monoclinic In3Bi3SeS7 [Cm] was studied in r²SCAN, where its volume equals 27 Å³/atom. Within MACE-MPA-0 (machine-learned potential), a Nb substitutional on Ga in Ti2GaN MAX phase (1 in 8) is found to have a substitution energy of 1.1 eV. orthorhombic Zr3Hf2TiPd6 [Cmmm] was studied in HSE, where its calculated band gap equals 0.0 eV. A neutral Ta vacancy (14-fold site) in Ta3Cu2 [I4/mmm] (25-atom cell, Cu-rich) was studied in PET-OMat-S (machine-learned potential), where its formation energy equals 2.6 eV.